Calculated properties

* Li3Bi in P63/mmc: the learned potential PET-MAD ΔE from this crystal to the lowest-energy alternative found by structure search -2 meV atom⁻¹
* NaB$_{3}$O$_{5}$ (sodium triborate) in C2/c: a search for other structures (r2SCAN+rVV10, from learned potentials' guesses) ΔE from this crystal to the lowest-energy alternative found by structure search 18 meV atom⁻¹